First-principles data

## gaseous MnBr2, name: manganese dibromide
PBE0-D3(BJ)//ωB97X-D3(BJ) results
remark: not checked against measurements
first vertical ionization energy: 9.94 eV
adiabatic ionisation potential (AIP): 10.14 eV
EA_vert: 1.39 eV
adiabatic electron affinity: 1.40 eV
E(neutral) − E(anion) at the anion's equilibrium geometry: 1.44 eV

## gaseous V(O)Me, name: methyloxovanadium
r²SCAN-D4//ωB97X-D3(BJ) results
remark: not checked against measurements
first vertical ionization energy: 7.99 eV
adiabatic ionisation potential (AIP): 7.65 eV
EA_vert: 1.12 eV
adiabatic electron affinity: 1.23 eV
E(neutral) − E(anion) at the anion's equilibrium geometry: 1.34 eV

## gaseous WF3(OH), name: trifluoro(hydroxo)tungsten
B2GP-PLYP-D3(BJ)//ωB97X-D3(BJ) results
remark: not checked against measurements
first vertical ionization energy: 9.06 eV
adiabatic ionisation potential (AIP): 8.26 eV
EA_vert: 0.80 eV
adiabatic electron affinity: 1.50 eV
E(neutral) − E(anion) at the anion's equilibrium geometry: 2.08 eV

## gaseous Pd(allyl)F, name: (allyl)fluoropalladium
r²SCAN-D4//ωB97X-D3(BJ) results
remark: not checked against measurements
first vertical ionization energy: 9.01 eV
adiabatic ionisation potential (AIP): 8.74 eV
EA_vert: 0.75 eV
adiabatic electron affinity: 1.20 eV
E(neutral) − E(anion) at the anion's equilibrium geometry: 1.54 eV